Calculated properties

crystal & system & theory & remark & result \\
\hline
ZnF2(110) + 1 ZnF2 unit & ligand transfer F* + Sn(acac)2 → acac* + SnF(acac), which hands acac to the added Zn atom (originally bonded to 5 F), surface unit cell of 1.65 nm² & RPBE//r2SCAN+rVV10 & not checked against measurements & overall reaction energy, separated reactants to separated products -0.78 eV; final-state energy before desorption, relative to the separated reactants -0.34 eV; desorption energy (E_des) of the gas-phase product -0.44 eV \\
isolated S atom on the clean (10-10) surface of wurtzite-phase ZnO & - & transition-state theory on rev-vdW-DF2 with r2SCAN+rVV10's prefactor & the same calculation in r2SCAN+rVV10 missed its lab check on barriers; assumes that the spin changes freely along the path & site-to-site jump frequency per path along the easiest direction at 25 °C 4.9e-09 s⁻¹; site-to-site jump frequency per path along the easiest direction at 100 °C 0.00010 s⁻¹; site-to-site jump frequency per path along the easiest direction at 250 °C 8.6 s⁻¹; site-to-site jump frequency per path along the easiest direction at 400 °C 4700 s⁻¹ \\